crystal & symmetry & theory & remark & result & observed \\
\hline
Bi2RuScO6 & R3 & MACE-MPA-0 (machine-learned potential) & - & C44 50.55 GPa; VRH Poisson's ratio 0.315; longitudinal sound speed in the polycrystalline material 4.307 km s⁻¹; v$_t$ (polycrystal) 2.241 km s⁻¹; Debye temperature derived from elastic moduli 313.4 K & - \\
hcp Co & - & MACE-MPA-0 (machine-learned potential) & - & C44 78.39 GPa; VRH Poisson's ratio 0.300; longitudinal sound speed in the polycrystalline material 6.006 km s⁻¹; v$_t$ (polycrystal) 3.210 km s⁻¹; Debye temperature derived from elastic moduli 481.9 K & C44 78.3 GPa (hcp, single crystal), Poisson's ratio 0.31 (hexagonal), longitudinal speed of sound 5730 m/s (hcp, 293 K), transverse speed of sound 3000 m/s, Debye temperature 445 K (calorimetric, low-temperature limit) \\
tetragonal Pb2 Th1 & P4/nmm & PET-OMat-S (machine-learned potential) & - & C44 5.58 GPa; VRH Poisson's ratio 0.366 & - \\
L12 NbZn$_3$ & Pm$\bar{3}$m & DFT-r2SCAN & - & C44 98.64 GPa; VRH Poisson's ratio 0.253; longitudinal sound speed in the polycrystalline material 5.494 km s⁻¹; v$_t$ (polycrystal) 3.157 km s⁻¹; Debye temperature derived from elastic moduli 424.8 K & - \\
rhombohedral ordered Sc$_{0.8}$In$_{0.2}$N & R$\bar{3}$m & MACE-MPA-0 (machine-learned potential) & - & C44 110.0 GPa; VRH Poisson's ratio 0.218; longitudinal sound speed in the polycrystalline material 8.298 km s⁻¹; v$_t$ (polycrystal) 4.984 km s⁻¹; Debye temperature derived from elastic moduli 720.8 K & - \\
rhombohedral Bi1 Li2 Nb1 O6 & R3 & SevenNet-0 (machine-learned potential) & - & C44 12.38 GPa; VRH Poisson's ratio 0.337; longitudinal sound speed in the polycrystalline material 4.153 km s⁻¹; v$_t$ (polycrystal) 2.058 km s⁻¹; Debye temperature derived from elastic moduli 297.1 K & - \\
Sn2Ge3Si3 & P3m1 & DFT-PBE & - & C44 32.31 GPa & - \\
rock-salt YBi & Fm-3m & DFT-PBEsol & - & C44 19.64 GPa; VRH Poisson's ratio 0.269; longitudinal sound speed in the polycrystalline material 3.554 km s⁻¹; v$_t$ (polycrystal) 1.998 km s⁻¹; Debye temperature derived from elastic moduli 212.2 K & - \\
rhombohedral C2 Si1 Zr1 & R3m & SevenNet-l3i5 (machine-learned potential) & doubtful: the cell is unstable against strain in DFT & C44 27.25 GPa; VRH Poisson's ratio 0.348; longitudinal sound speed in the polycrystalline material 7.149 km s⁻¹; v$_t$ (polycrystal) 3.450 km s⁻¹; Debye temperature derived from elastic moduli 480.1 K & - \\
Al2PN & P-4m2 & DFT-PBE & - & C44 86.48 GPa & - \\
tetragonal Al11 Ti3 W2 & P4mm & EAM (force field) & - & C44 31.69 GPa; VRH Poisson's ratio 0.350 & - \\
trigonal ordered InP$_{0.75}$As$_{0.25}$ & P3m1 & GFN1-xTB (tight binding) & - & C44 17.01 GPa & - \\
tetragonal Fe1 Mn1 Ti2 & P4/mmm & SevenNet-l3i5 (machine-learned potential) & - & C44 39.11 GPa; VRH Poisson's ratio 0.393; longitudinal sound speed in the polycrystalline material 6.723 km s⁻¹; v$_t$ (polycrystal) 2.819 km s⁻¹; Debye temperature derived from elastic moduli 402.9 K & - \\
Na2TiMoO6 & P4/mmm & PET-MAD-S 1.6 (machine-learned potential) & - & C44 73.22 GPa; VRH Poisson's ratio 0.255; longitudinal sound speed in the polycrystalline material 8.681 km s⁻¹; v$_t$ (polycrystal) 4.978 km s⁻¹; Debye temperature derived from elastic moduli 730.1 K & - \\
ZnHg5Te6 & P31m & PET-OMAD-S (machine-learned potential) & - & C44 11.74 GPa; VRH Poisson's ratio 0.359; longitudinal sound speed in the polycrystalline material 2.838 km s⁻¹; v$_t$ (polycrystal) 1.331 km s⁻¹; Debye temperature derived from elastic moduli 138.6 K & - \\
SnGeSi6 & R3m & MACE-MPA-0 (machine-learned potential) & - & C44 34.86 GPa; VRH Poisson's ratio 0.286; Vickers hardness (empirical model) 5.766 GPa; longitudinal sound speed in the polycrystalline material 6.188 km s⁻¹; v$_t$ (polycrystal) 3.387 km s⁻¹; Debye temperature derived from elastic moduli 398.6 K & - \\